RbBiP<sub>2</sub>O<sub>7</sub> (Cm) / r²SCAN / electronic contribution to the dielectric constant from r2SCAN 2.86
LiBO2 (P41212) / r²SCAN / electronic contribution to the dielectric constant from r2SCAN 2.79
Mg5ZnAs4 (P3m1) / r²SCAN / electronic contribution to the dielectric constant from r2SCAN 9.85
Tl<sub>6</sub>SBr<sub>4</sub> (P4/mnc) / r²SCAN / electronic contribution to the dielectric constant from r2SCAN 6.37
BaSb<sub>2</sub>O<sub>6</sub> (P6<sub>3</sub>/mcm) / r²SCAN / electronic contribution to the dielectric constant from r2SCAN 3.24
Y2(OH)3F3 (P-6) / r²SCAN / electronic contribution to the dielectric constant from r2SCAN 2.76
RbLaS2 (R-3m) / r²SCAN / electronic contribution to the dielectric constant from r2SCAN 4.34
orthorhombic Ca<sub>2</sub>Si / r²SCAN / electronic contribution to the dielectric constant from r2SCAN 12.65
CsK<sub>2</sub>Au<sub>3</sub>Bi<sub>2</sub> (R-3m) / r²SCAN / electronic contribution to the dielectric constant from r2SCAN 10.43
Li4ZrTiO6 (C2) / r²SCAN / electronic contribution to the dielectric constant from r2SCAN 4.00
cubic Na<sub>3</sub>SbSe<sub>4</sub> / r²SCAN / electronic contribution to the dielectric constant from r2SCAN 5.45
Al4BAs5 (I-4) / r²SCAN / electronic contribution to the dielectric constant from r2SCAN 9.02
Cs2GaAlH4 (Pmma) / r²SCAN / electronic contribution to the dielectric constant from r2SCAN 5.38
Cs<sub>2</sub>TeI<sub>6</sub> (Fm-3m) / r²SCAN / electronic contribution to the dielectric constant from r2SCAN 5.22
ZnP<sub>2</sub>O<sub>6</sub> (Aea2) / r²SCAN / electronic contribution to the dielectric constant from r2SCAN 2.02
BeSiO3 (Cc) / r²SCAN / electronic contribution to the dielectric constant from r2SCAN 2.56
beta-Li<sub>3</sub>PO<sub>4</sub> (Pmn2<sub>1</sub>) / r²SCAN / electronic contribution to the dielectric constant from r2SCAN 2.44
RbKSiF<sub>6</sub> (F-43m) / r²SCAN / electronic contribution to the dielectric constant from r2SCAN 1.87
CsYTe<sub>2</sub> (P6<sub>3</sub>/mmc) / r²SCAN / electronic contribution to the dielectric constant from r2SCAN 5.85
B1 AgBr / r²SCAN / electronic contribution to the dielectric constant from r2SCAN 5.13; vs expt.: electronic permittivity = 4.7 (298 K)
LiF·2H<sub>2</sub>O (I-42d) / r²SCAN / electronic contribution to the dielectric constant from r2SCAN 1.93
NbTe<sub>2</sub>Br<sub>2</sub> (C2/m) / r²SCAN / electronic contribution to the dielectric constant from r2SCAN 8.73
Al2O3 (Pna21) / r²SCAN / electronic contribution to the dielectric constant from r2SCAN 3.03; vs expt.: Al2O3 (phase not stated): electronic permittivity = 3.1
α-BiNbO<sub>4</sub> / r²SCAN / electronic contribution to the dielectric constant from r2SCAN 5.55